Calculated properties

crystal	case	functional	remark	result
α-cristobalite SiO2(101) with 4.9 single silanols per nm²	reaction Si-O-H* + InMe3 → Si-O-InMe2* + CH4 (next cycle's ligand exchange; following O-H* + SiCl4 → O-SiCl3* + HCl and then O-SiCl3* + H2O → O-SiCl2(OH)* + HCl and then O-SiCl2(OH)* + H2O → O-SiCl(OH)2* + HCl and then O-SiCl(OH)2* + H2O → O-Si(OH)3* + HCl; the grafted Si is bonded to one O of the surface), 1.63 nm² cell	HSE06-D3(BJ)//r2SCAN+rVV10 with a ωB97M-V cluster correction	not checked against measurements	adsorption energy before reaction (negative if bound) -0.94 eV; reaction energy (from the separated reactants to the separated products) -1.55 eV; reaction energy (from the separated reactants to the adsorbed products, before desorption) -1.71 eV; desorption energy of the gaseous product 0.16 eV
bare Si(111), with adatoms and rest atoms (2×2)	etch step SF6(g) → 2 F (each on 1 Si) + SF4 (near the surface, with no covalent bond to it), with the surface's Si-Si parted (SF6 breaking its S-F bond), 1.54 nm² cell	HSE06-D3(BJ)//r2SCAN+rVV10	not checked against measurements	adsorption energy before reaction (negative if bound) -0.27 eV; reaction energy (from the separated reactants to the product) -4.25 eV
H-terminated Ge(111) (one H per surface Ge atom)	etch step (*Ge)GeCl3 + HF(g) → *GeH + GeCl3F(g) (HF breaking the last Ge-Ge back bond), 1.25 nm² slab model	r2SCAN+rVV10	not checked against measurements	adsorption energy before reaction (negative if bound) -0.28 eV; reaction energy (from the separated reactants to the separated products) 0.48 eV; reaction energy (from the separated reactants to the adsorbed products, before desorption) 0.22 eV; desorption energy of the gaseous product 0.26 eV